First-principles data

Si on Hf's site next to W on Hf's site in monoclinic HfO2 (P21/c) (net spin 1 μB at charge +3 and 0 μB at charge +2) was studied in HISS (remark: the same atoms are lower as another defect; such values missed their lab check), where its vertical emission energy for radiative electron capture at charge state +3 equals 4.39 eV.
Si on Hf's site next to a vacancy of O in HfZrO4 (Pc) (on the O site with 2 Hf + 1 Zr neighbours at a mean 2.11 Å, net spin 0 μB at charge +2 and 1 μB at charge +1) was studied in DFT (r2SCAN) (remark: one charge is never the lowest (negative U); the host also self-traps holes; such energies were too low in their lab check), where its vertical photoluminescence energy for hole capture at charge +1 equals 2.20 eV.
Li incorporated on the Al sublattice (Li_Al) in wurtzite AlN (P63mc, #186) (net magnetization 3 μB (q = +1), 2 μB (q = 0), metastable geometry for q = 0) was studied in HISS (remark: the spin is unsure; such values missed their lab check), where its vertical emission energy for radiative electron capture at charge state +1 equals 4.67 eV, its vertical excitation energy from the defect level to the CBM, initial charge state 0 equals 6.59 eV and its Franck-Condon photoionization energy for hole release from charge +1 equals 1.94 eV.